SrO-terminated tetragonal SrTiO<sub>3</sub>(001), initially bare, with 0.8 O per nm² each replaced by 2 Br, reaction O(surface) + Br2(g) → 2 Br(surface) + 1/2 O2(g), 1.21 nm² supercell | RPBE//r2SCAN+rVV10 (remark: not checked against measurements) | integral reaction energy at this coverage, averaged from zero coverage: -2.16 eV
NH<sub>2</sub> on CH<sub>2</sub>CHCH<sub>2</sub>-precovered Ir(111) (2.9 CH<sub>2</sub>CHCH<sub>2</sub>/nm²), supercell area of 1.03 nm² | rev-vdW-DF2 | shortest adsorbate-to-substrate N–Ir bond distance: 2.10 angstrom | r(N–H) within the adsorbate: 1.02 angstrom